DFT results

We ran LDA on a neutral Se vacancy defect in NbWSe2Te2 [P-6m2] (24-atom cell, from the pure elements) (remark: doubtful: it includes the strain energy of another functional's geometry) and found that its formation energy is 4.1 eV. We ran PBE+D3 on a neutral native Zn interstitial in ordered Hg0.5Zn0.5Te [P-4m2] (32-atom cell, from the pure elements) (remark: doubtful: it includes the strain energy of another functional's geometry) and found that its formation energy is 2.6 eV. When a neutral C vacancy defect (site 3 of 3) in Ta8C5 [R-3m] (26-atom cell, Ta-rich) is calculated with PET-MAD-S 1.6 (machine-learned potential), the formation energy is -0.2 eV. When neutral antisite Sn on the S sublattice (site 1 of 3) in TaSn2S6 [P-3m1] (36-atom cell, from the pure elements) is calculated with GGA-PBE (remark: doubtful: it includes the strain energy of another functional's geometry), the formation energy is 1.9 eV. When a neutral native Te interstitial in wurtzite CdTe [P63mc] (36-atom cell, Cd-rich) is calculated with GGA-PBE (remark: doubtful: it includes the strain energy of another functional's geometry), the formation energy is 2.7 eV. When a neutral native Sn interstitial in ordered Sn0.25Si0.75C [P-43m] (32-atom cell, from the pure elements) is calculated with MACE-MPA-0 (machine-learned potential), the formation energy is 6.7 eV. We ran r2SCAN+rVV10 on a neutral I vacancy defect in CdHgPI [Pmm2] (32-atom cell, from the pure elements) (remark: doubtful: it includes the strain energy of another functional's geometry) and found that its formation energy is 3.5 eV. We ran MACE-MPA-0 (machine-learned potential) on a neutral Zn vacancy defect (site 2 of 3) in ordered Mg0.25Zn0.75O [P3m1] (32-atom cell, from the pure elements) and found that its formation energy is 4.5 eV. We ran SevenNet-l3i5 (machine-learned potential) on a neutral O vacancy defect (next to 1 Hf, 1 Nb and 1 Ti) in TiHf2NbO8 [C2/m] (36-atom cell, from the pure elements) and found that its formation energy is 5.7 eV. When a neutral As vacancy defect in GaAs [I-4m2] (under +1% of biaxial strain in the (001) plane, 32-atom cell, As-rich) is calculated with LDA (remark: doubtful: it includes the strain energy of another functional's geometry), the formation energy is 3.7 eV. When a neutral Ti vacancy defect in TiNbRu2 [P4/mmm] (32-atom cell, from the pure elements) is calculated with GGA-PBE, the formation energy is 2.4 eV. We ran PET-OMat-S (machine-learned potential) on a neutral N vacancy defect (next to 2 Cr and 4 Ti) in TiCrN2 [P4/mmm] (32-atom cell, from the pure elements) and found that its formation energy is 1.8 eV. We ran GGA-PBEsol on a neutral O interstitial in Si2N2O [Cmc21] (30-atom cell, from the pure elements) and found that its formation energy is 1.3 eV. We ran LDA on neutral antisite Ge on the Si sublattice (site 2 of 2) in ordered Ge0.25Si0.75O2 [Cmmm] (24-atom cell, from the pure elements) (remark: doubtful: it includes the strain energy of another functional's geometry) and found that its formation energy is 3.5 eV. When a neutral Se vacancy defect in ordered MgS0.5Se0.5 [C2/m] (under -2.4% of biaxial strain in the (11-20) plane ({110} on the underlying cubic axes), 72-atom cell, from the pure elements) is calculated with GGA-PBE (remark: doubtful: it includes the strain energy of another functional's geometry), the formation energy is 3.5 eV. When a neutral In vacancy defect (site 2 of 2) in In4AlGaAs6 [Cm] (36-atom cell, from the pure elements) is calculated with r²SCAN, the formation energy is 4.0 eV. When a neutral Se vacancy defect in ordered SnS1.5Se0.5 [P3m1] (24-atom cell, from the pure elements) is calculated with PBE+D3(BJ), the formation energy is 1.4 eV. We ran optB88-vdW on a neutral Ti vacancy defect in TiHfCN [R3m] (28-atom cell, from the pure elements) (remark: doubtful: it includes the strain energy of another functional's geometry) and found that its formation energy is 5.4 eV. We ran revPBE on a neutral native Ge interstitial in Ge3N4 [I-43d] (28-atom cell, Ge-rich) (remark: doubtful: it includes the strain energy of another functional's geometry) and found that its formation energy is 8.2 eV. We ran r²SCAN on neutral C at an interstitial site in R8 Ge (32-atom cell, from the pure elements) (remark: doubtful: it includes the strain energy of another functional's geometry) and found that its formation energy is 2.9 eV. When a neutral Ga vacancy defect in ordered Al0.75Ga0.25N [Pm-3m] (32-atom cell, from the pure elements) is calculated with GGA-PBEsol, the formation energy is 4.7 eV. We ran GGA-PBE on a neutral As vacancy in Sn4As3P [Pm-3m] (32-atom cell, from the pure elements) and found that its formation energy is 0.9 eV. We ran revPBE on a neutral Zr vacancy defect (4-fold site) in Zr3GeO8 [I-42m] (24-atom cell, from the pure elements) and found that its formation energy is 15.7 eV. We ran PET-MAD-S 1.6 (machine-learned potential) on neutral antisite Ge on the Si sublattice in Li2CdSiGe2 [R3m] (24-atom cell, from the pure elements) and found that its formation energy is -0.3 eV. We ran r²SCAN on a neutral As vacancy defect (next to 1 Ga and 3 In) in ordered In0.5Ga0.5As [R3m] (32-atom cell, from the pure elements) (remark: doubtful: it includes the strain energy of another functional's geometry) and found that its formation energy is 2.8 eV. When a neutral La vacancy in LaFeSi [P4/nmm] (24-atom cell, from the pure elements) is calculated with MACE-MPA-0 (machine-learned potential), the formation energy is 2.7 eV. We ran GGA-PBE on neutral antisite As on the P sublattice in Al3PAs2 [P3m1] (24-atom cell, from the pure elements) (remark: doubtful) and found that its formation energy is 0.3 eV. When a neutral O interstitial in Ga2AlAs3 [Cm] (30-atom cell, from the pure elements) is calculated with SevenNet-l3i5+D3(BJ) (machine-learned potential), the formation energy is -1.3 eV. We ran PET-OMat-S (machine-learned potential) on a neutral Si-on-Ti antisite (site 1 of 2) in Ti5SiN8 [I-4] (28-atom cell, from the pure elements) and found that its formation energy is 0.8 eV. When a neutral Ta vacancy defect (site 1 of 3) in Ta3Al5 [P4/mmm] (32-atom cell, Ta-rich) is calculated with GGA-PBEsol, the formation energy is 2.2 eV. We ran GGA-PBEsol on neutral antisite Se on the Cl sublattice in K3BaSe2Cl [P4/mmm] (28-atom cell, from the pure elements) (remark: doubtful) and found that its formation energy is 2.3 eV. We ran GGA-PBEsol on a neutral Si vacancy in WSiC2 [R3m] (28-atom cell, from the pure elements) and found that its formation energy is 4.0 eV.